First-principles data

PBEsol on HSE06 geometries run on HfZrO4 (Pc), La on Zr's site next to W on Hf's site, polar orthorhombic phase, Hf and Zr in alternate (001) planes, charge -2, spin 3/2, about C1 symmetry, nucleus: O with 1 Hf at 2.03 Å and 2 Zr at 2.04 to 2.15 Å, 2.85 Å from the atom with the most spin finished: ¹⁷O Fermi contact term = -9.77 MHz, ¹⁷O dipolar hyperfine coupling T (A∥ = a_iso + 2T) = -0.92 MHz, integrated spin magnetization in the atom's Voronoi volume = 0.042 electrons
HSE06 run on monoclinic ZrO2, F_O-La_Zr pair, charge +1, spin 1/2, on the O site with 3 Zr at a mean 2.09 Å, about C1 symmetry, nucleus: O with 3 Zr at 2.15 to 2.25 Å and 1 La at 2.40 Å, 4.48 Å from the atom with the most spin (remark: a lower, rearranged state exists) finished: ¹⁷O Fermi contact term = -3.15 MHz, ¹⁷O dipolar hyperfine coupling T (A∥ = a_iso + 2T) = -2.00 MHz, ¹⁷O nuclear quadrupole coupling e²Qq/h = 0.93 MHz, η_Q = 0.46, integrated spin magnetization in the atom's Voronoi volume = 0.011 electrons, p-orbital spin population in the atom's PAW sphere = 0.010 electrons
PBEsol on HSE06 geometries run on sapphire (Al2O3), Be_Al defect, charge +1, spin 1, about C1 symmetry, nucleus: O with 4 Al at 1.87 to 2.03 Å, 2.48 Å from the atom with the most spin finished: ¹⁷O Fermi contact term = -5.42 MHz, ¹⁷O dipolar hyperfine coupling T (A∥ = a_iso + 2T) = -12.6 MHz, ¹⁷O nuclear quadrupole coupling e²Qq/h = -1.08 MHz, integrated spin magnetization in the atom's Voronoi volume = 0.156 electrons
r2SCAN on HSE06 geometries run on monoclinic HfO2, C_O-Lu_Hf pair, charge 0, spin 1/2, on the O site with 3 Hf at a mean 2.08 Å, about C1 symmetry, nucleus: O with 3 Hf at 2.05 to 2.09 Å, 2.76 Å from the atom with the most spin (remark: in a test radical the isotropic part was over 25% off the all-electron value) finished: ¹⁷O Fermi contact term = -13.9 MHz, ¹⁷O dipolar hyperfine coupling T (A∥ = a_iso + 2T) = -4.85 MHz
DD-PBE0 on HSE06 geometries run on rock-salt MgO, F_O-v_Mg pair, charge +1, spin 1, about Cs symmetry, nucleus: O with 5 Mg at 2.04 to 2.08 Å, 3.04 Å from the atom with the most spin, mean of 2 alike (remark: HSE06, which gave the structure, may spread the hole too far) finished: ¹⁷O Fermi contact term = -5.99 MHz, ¹⁷O dipolar hyperfine coupling T (A∥ = a_iso + 2T) = -5.95 MHz, ¹⁷O nuclear quadrupole coupling e²Qq/h = -0.86 MHz, integrated spin magnetization in the atom's Voronoi volume = 0.076 electrons
HSE06 run on cubic Y2O3, Al_Y-v_O pair, charge +1, spin 1/2, on the Y site with 6 O at a mean 2.28 Å, about C1 symmetry, nucleus: O with 4 Y at 2.21 to 2.35 Å, 2.21 Å from the atom with the most spin finished: ¹⁷O Fermi contact term = -18.6 MHz, ¹⁷O dipolar hyperfine coupling T (A∥ = a_iso + 2T) = -4.29 MHz, integrated spin magnetization in the atom's Voronoi volume = 0.067 electrons, integrated s spin density inside the atomic PAW sphere = 0.002 electrons, p-orbital spin population in the atom's PAW sphere = 0.019 electrons
PBEsol on HSE06 geometries run on β-Ga2O3, Cd_Ga defect, charge 0, spin 1/2, on the Ga site with 6 O at a mean 2.00 Å, about C1 symmetry, nucleus: O with 2 Ga at 1.80 to 1.81 Å and 1 Cd at 2.11 Å, 3.19 Å from the atom with the most spin finished: ¹⁷O Fermi contact term = -4.74 MHz, ¹⁷O dipolar hyperfine coupling T (A∥ = a_iso + 2T) = -5.61 MHz, ¹⁷O nuclear quadrupole coupling e²Qq/h = 6.49 MHz, integrated spin magnetization in the atom's Voronoi volume = 0.033 electrons
HSE06 run on 4H-SiC, Sc_Si-O_i pair, 4H polytype, charge 0, spin 1/2, on the quasi-cubic site of Si, about Cs symmetry, nucleus: O with 1 C at 1.36 Å, 1 Si at 1.66 Å and 1 Sc at 2.03 Å, part of the defect, 1.36 Å from the atom with the most spin finished: ¹⁷O Fermi contact term = -11.8 MHz, ¹⁷O dipolar hyperfine coupling T (A∥ = a_iso + 2T) = -13.2 MHz, ¹⁷O nuclear quadrupole coupling e²Qq/h = 8.82 MHz, η_Q = 0.82, integrated spin magnetization in the atom's Voronoi volume = 0.078 electrons, integrated s spin density inside the atomic PAW sphere = 0.001 electrons